Computed values

According to TASK, a Ga dangling bond (backed by two As and one O) with Si in place of the Ga near the interface of Al2O3 on Ga-terminated GaAs(001) (in the GaAs layer, 0.5 Å from its lower cation-terminated (001) boundary with Al2O3 (interface 2)) (remark: one site in one model; shallow levels aren't counted) has a stable defect charge at E_F − E_V = 0, with E_V that of GaAs of 1 e and a most stable defect charge when the Fermi energy is at the bottom of the GaAs conduction band of 0.00 e.